First-principles data

Task: estimate the r2SCAN on HSE06 geometries result for interstitial Au in 4H-SiC (P63mc) (4H polytype, charge 0, spin 1/2, about C1 symmetry, nucleus: C with 4 Si at 1.88 to 1.91 Å, 2.78 Å from the atom with the most spin) (remark: this charge is never the stable one; in a test radical the isotropic part was over 25% off the all-electron value).
Answer: isotropic ¹³C hyperfine coupling a 22.4 MHz and axial ¹³C hyperfine coupling b (A∥ = a + 2b) 3.07 MHz

Q: What does DD-PBE0 on HSE06 geometries give for Zr on C's site in C (Fd-3m) (charge -1, spin 1/2, about D2d symmetry, nucleus: C with 4 C at 1.49 to 1.57 Å, 2.58 Å from the atom with the most spin, mean of 4 alike)?
A: The isotropic ¹³C hyperfine coupling a is -2.25 MHz, the axial ¹³C hyperfine coupling b (A∥ = a + 2b) is 0.59 MHz and the net spin on the atom (in its Voronoi cell) is 0.007 electrons.